Si(110) surface with each topmost Si atom bonded to one H atom, etch step (*Si)(*SiH)SiF2 + H2O(g) → (*SiH)SiF2(OH) + *SiH (H2O breaking the Si-Si back bond; once the site has reacted with 1 HF), in-plane cell area of 1.25 nm²
functional: transition-state theory on HSE06-D3(BJ)//r²SCAN+rVV10 with a ωB97M-V cluster correction
remark: r2SCAN+rVV10 missed its lab check on barriers; a higher saddle may lie on the way
log10 of the reaction rate per free site in s⁻¹ from the gas phase at 1 Torr and 25 °C: -10.7
log10 of the reaction rate per free site in s⁻¹ from the gas phase at 1 Torr and 250 °C: -5.2
log10 of the reaction rate per free site in s⁻¹ from the gas phase at 1 Torr and 600 °C: -2.3
decadic logarithm of the barrier-crossing rate constant in s⁻¹ from the adsorbed state at 25 °C: -4.2
decadic logarithm of the barrier-crossing rate constant in s⁻¹ from the adsorbed state at 250 °C: 2.1

otherwise adsorbate-free AlAs(110) surface, reaction AsH3(g) + CH3* → AsH2* + CH4(g) (exchange with a surface group; the molecule's H atom bonds to the surface group's C atom, and the rest of the molecule stays on the surface) at a surface Al atom, with an H-terminated As neighbour, 1.36 nm² supercell
functional: transition-state theory on r²SCAN+rVV10
remark: not checked against measurements; the barrier may be largely the molecule's release from another site
log10 of the reaction rate per free site in s⁻¹ from the gas at 1 Torr and 400 °C: -4.3
log10 of the reaction rate per free site in s⁻¹ from the gas at 1 Torr and 550 °C: -3.2
log10 of the reaction rate per free site in s⁻¹ from the gas at 1 Torr and 700 °C: -2.3
log k (base 10, s⁻¹) referenced to the adsorbed state, T = 400 °C: -0.3
log k (base 10, s⁻¹) referenced to the adsorbed state, T = 550 °C: 1.9
log k (base 10, s⁻¹) referenced to the adsorbed state, T = 700 °C: 3.4